Simulation summary

tetragonal MoSi<sub>2</sub>(110)/graphene-bilayer coincidence interface with P replacing Mo, one solute in every 0.71 nm², 4:13 surface cells coincident, 13.9° twist, graphene lattice strained by 2.1% and 1.8%
functional: rev-vdW-DF2
remark: not checked against measurements; an idealized interface, with no sites tried inside the graphene
energy of the solute at its most stable segregation site minus that on a substitutional site in bulk MoSi<sub>2</sub>: -4.00 eV